Simulation summary

Si(100) with a Mo3Si overlayer, with Se segregation | r²SCAN with HSE06 band edges (remark: this method failed its lab check) | n-type SBH 0.42 eV | p-type SBH 0.70 eV
cubic Li(100) contact to cubic Na2Se(111) | r²SCAN+rVV10 with HSE06 band edges (remark: this method failed a lab check: a barrier's change between two metals on one substrate) | n-type SBH 0.08 eV | p-type SBH 2.87 eV
tetragonal RuO2(110) contact to trigonal Ge2Sb2Te5(0001) | r²SCAN+rVV10 with HSE06 band edges (remark: this method failed a lab check: a barrier's change between two metals on one substrate) | n-type SBH 0.36 eV | p-type SBH -0.02 eV
CeO2(111) with a NiAl(110) overlayer | r²SCAN+rVV10 with HSE06 band edges | n-type SBH 0.74 eV
LaOCl(001) with a Pd(111) overlayer | r²SCAN+rVV10 with HSE06 band edges | n-type SBH 2.23 eV
HfSn on BeTe(110) | r²SCAN with HSE06 band edges (remark: this method failed its lab check) | n-type SBH 2.12 eV | p-type SBH 0.29 eV
GaSb(110) with a Ni3Si overlayer | r²SCAN with HSE06 band edges (remark: this method failed its lab check) | n-type SBH 0.23 eV | p-type SBH 0.31 eV
SiGe(110) with a Zr2Pd overlayer | r²SCAN with HSE06 band edges (remark: this method failed its lab check) | n-type SBH 0.60 eV | p-type SBH 0.44 eV
cubic Ba3SnO(100) contact to orthorhombic AlInN2(010) [wurtzite (10-10)] | r²SCAN+rVV10 with HSE06 band edges (remark: this method failed a lab check: a barrier's change between two metals on one substrate) | n-type SBH 1.59 eV | p-type SBH 0.93 eV
hexagonal ZrTe(10-10) contact to tetragonal Ca4Bi2O(001) | r²SCAN+rVV10 with HSE06 band edges (remark: this method failed a lab check: a barrier's change between two metals on one substrate) | n-type SBH 1.49 eV | p-type SBH -0.56 eV
hexagonal LiPd(10-10) contact to cubic TaRuSb(110) | r²SCAN+rVV10 with HSE06 band edges (remark: this method failed a lab check: a barrier's change between two metals on one substrate) | n-type SBH 0.76 eV | p-type SBH 0.49 eV
GaN channel with an a-Y0.9Si0.1O1.55 dielectric | r²SCAN with hybrid band edges (remark: a learned potential made the glass; this method failed a lab check: barrier for electrons) | conduction band discontinuity (barrier for electrons) 1.593 eV
P4/mmm TiAlN2(001) [rock salt (100)] on I-42d CuBS2(101) | r²SCAN+rVV10 with HSE06 band edges (remark: this method failed a lab check: a barrier's change between two metals on one substrate) | n-type SBH 1.26 eV | p-type SBH 1.48 eV
W2B on AlGaSb2(001) | r²SCAN with HSE06 band edges (remark: this method failed its lab check) | n-type SBH 0.48 eV | p-type SBH 0.37 eV
hexagonal Ti5Si3(10-11) contact to tetragonal PbTiO3(100) | r²SCAN+rVV10 with HSE06 band edges (remark: this method failed a lab check: a barrier's change between two metals on one substrate) | n-type SBH 0.40 eV | p-type SBH 2.46 eV
Sm on CdSe(10-10) | r²SCAN with HSE06 band edges (remark: this method failed a lab check: a barrier's change between two contacts on one III–V crystal; this method failed a lab check: a barrier's change between two nitrides or other such compounds on Si or Ge; 4f levels left out) | n-type SBH -0.54 eV | p-type SBH 1.96 eV
4H-SiC(000-1) with a Pt2Ga3 overlayer | r²SCAN with HSE06 band edges (remark: this method failed its lab check) | n-type SBH 1.29 eV | p-type SBH 1.84 eV
3C-SiC(110) with a CrSi overlayer | r²SCAN with HSE06 band edges (remark: this method failed its lab check) | n-type SBH 0.69 eV | p-type SBH 1.53 eV
orthorhombic HfGe2(021) contact to cubic Th3Sb4(110) | r²SCAN+rVV10 with HSE06 band edges (remark: this method failed a lab check: a barrier's change between two metals on one substrate) | n-type SBH -0.13 eV | p-type SBH 0.27 eV
4H-SiC channel with an a-Hf0.6B0.4O1.8 dielectric | r²SCAN with hybrid band edges (remark: a learned potential made the glass; this method failed a lab check: barrier for electrons) | conduction band discontinuity (barrier for electrons) 1.333 eV
R-3m Bi3Se4(0001) on F-43m CdS(111)A | r²SCAN+rVV10 with HSE06 band edges (remark: this method failed a lab check: a barrier's change between two metals on one substrate) | n-type SBH 0.02 eV | p-type SBH 2.09 eV
P21/m MoTe2(001) on P42/ncm AuI(001) | r²SCAN+rVV10 with HSE06 band edges (remark: this method failed a lab check: a barrier's change between two metals on one substrate) | n-type SBH 1.72 eV | p-type SBH 0.38 eV
Si(100) with a Hf2Si overlayer, with Sn segregation | r²SCAN with HSE06 band edges (remark: this method failed its lab check) | n-type SBH 0.33 eV | p-type SBH 0.79 eV
Pm-3m YPd3(110) on Pca21 HfO2(110) | r²SCAN+rVV10 with HSE06 band edges (remark: this method failed a lab check: a barrier's change between two metals on one substrate) | n-type SBH 1.93 eV | p-type SBH 4.12 eV
TeO2(101) with an Ir(111) overlayer | r²SCAN+rVV10 with HSE06 band edges | n-type SBH 2.14 eV
orthorhombic TiGe2(111) contact to tetragonal BaTiO3(210) | r²SCAN+rVV10 with HSE06 band edges (remark: this method failed a lab check: a barrier's change between two metals on one substrate) | n-type SBH 0.16 eV | p-type SBH 3.12 eV
Cl interstitial at the NiSi/Si interface with NiSi(001) ∥ Si(001), 1.12×10¹⁴ per cm² | HSE06 (remark: another sort of site lies lower; an idealized interface; the same calculation in r2SCAN failed its lab check) | electron SBH 0.75 eV | barrier height for hole injection from the contact 0.40 eV
monolayer PtSe2 on Sb(0001) | r²SCAN+rVV10 with HSE06 band edges (remark: this method failed a lab check: a barrier's change between two contacts, against spectra) | n-type SBH 0.414 eV | p-type SBH 1.327 eV
NbS2 contact to ZrS2 monolayer | r²SCAN+rVV10 with HSE06 band edges (remark: this method failed a lab check: a barrier's change between two contacts, against spectra) | n-type SBH 1.132 eV | p-type SBH 0.855 eV
P-421c Pd4Se(001) on Fm-3m NaI(100) | r²SCAN+rVV10 with HSE06 band edges (remark: this method failed a lab check: a barrier's change between two metals on one substrate) | n-type SBH 1.96 eV | p-type SBH 2.50 eV
H as an interstitial at the interface of NiSi2(110) on Si(110), 1.59×10¹⁴ per cm² | r2SCAN (remark: another sort of site lies lower; an idealized interface; this method failed its lab check) | electron SBH 0.29 eV | barrier height for hole injection from the contact 0.49 eV
hexagonal MoP(10-10) contact to tetragonal ZrO2(001) | r²SCAN+rVV10 with HSE06 band edges (remark: this method failed a lab check: a barrier's change between two metals on one substrate) | n-type SBH 1.45 eV | p-type SBH 4.25 eV